First-principles data

crystal	symmetry	case	method	remark	result
γ-indium monoselenide	-	Zn on the Se site (site 2 of 2), 1 out of 14	DD-PBE0	-	total spin magnetic moment of the cell 0.000 Bohr magnetons; largest atomic spin magnetic moment 0.000 Bohr magnetons
SnZnCa₂	No. 123	neutral Sn vacancy, periodic cell with 32 atoms	HSE12s	-	average DOS within approximately ±0.4 eV of the Fermi level 0.393 states/eV per atom
Hf3S4Se2	P31m	sheet, 1 layer	vdW-DF3-opt2	doubtful: it includes the strain energy of another functional's geometry	formation enthalpy -1.54 eV/atom
Cu₆Pt₂Mn(100)	No. 12	5.3 Å thick layer	LDA+SOC	not the ground state	average DOS within approximately ±0.2 eV of the Fermi level 0.478 states/eV per atom; largest atomic spin magnetic moment 3.381 Bohr magnetons; highest atom-resolved orbital moment m_L in absolute value 0.033 Bohr magnetons